Formula; System; Functional; Remark; Activation energy for long-range migration out of the deepest trap site, charge +1 [eV]
H interstitial in low-density amorphous InGaZnO4 (4.75 g/cm³); independent structural model 2 with 168 atoms; DD-PBE0; "a learned potential made the glass; the activation energy is too high, to judge by measurements"; 1.78